First-principles data

compound; space group; theory; result
In8 La2 Ru1; P4/mmm; r2SCAN; product of resistivity and electron mean free path along the least favourable axis 34.2 ×10⁻¹⁶ Ω m²
Li2 Pd1; P6/mmm; r2SCAN; product of resistivity and electron mean free path along the least favourable axis 20.3 ×10⁻¹⁶ Ω m²
Br8 Na2 Pb1 U1; P2/m; r²SCAN+U; "valence band effective density of states Nv at 300 K 7.7e+19 per cm³; valence-band separation Ev1 − Ev2 within the VBM spin channel 0.41 eV; magnitude of the VBM offset between spin channels 0.02 eV"
Ac1 F8 Li2 U1; I-4; r²SCAN+U shifted to the HSE06 gap; "direct absorption edge (α = 1 μm⁻¹) 3.37 eV; calculated offset of the absorption onset above the band gap 0.47 eV; direct absorption edge (α = 10 μm⁻¹) 4.02 eV; α_dir(589 nm) 0.00 per μm; ideal solar conversion efficiency of a 0.5 micron thick PV cell without phonon-assisted absorption 1.1 %"
Cu5 Y1 Zn7; Imm2; r2SCAN; "yttrium 4d density of states at the Fermi energy per eV per yttrium atom 1.53; copper 3d density of states at the Fermi energy per eV per copper atom 0.13; zinc 3d density of states at the Fermi energy per eV per zinc atom 0.010"
Ba1 Bi4 In6; P-6m2; r²SCAN+rVV10; "hyperbolic spectral bandwidth Δ(ħω) 0.00 eV; absorptive part ε2 of the interband dielectric function averaged from 800 to 2500 nm 51"
LaZn2In2; I4/mmm; r2SCAN; "unscreened Drude plasma frequency ħω_p 4.55 eV; minimum unscreened plasma energy over polarizations 3.58 eV; lowest plasmon energy 12.19 eV; plasmonic figure of merit −ε′/ε″ at 633 nm 0.06; solar absorptance of an opaque sample 40 %; visible light transmittance of a 10 nm film 18 %"
La2MgMoO6; P21/c; r²SCAN+U; "dNN(Mo–O) 2.01 Å; dNN(Mg–O) 2.05 Å; dNN(La–O) 2.40 Å"